r2SCAN+D3(BJ)-ATM gives triclinic ZrS₂Br₂ in P1̄, triclinic an E_form of -1.53 eV/atom. r²SCAN predicts that monoclinic lead titanium oxide in C2/m, monoclinic has an E_form of -2.49 eV/atom. In the lab, PbTiO3 (tetragonal, P4mm) shows a formation enthalpy of -1145.2 kJ/mol (298 K).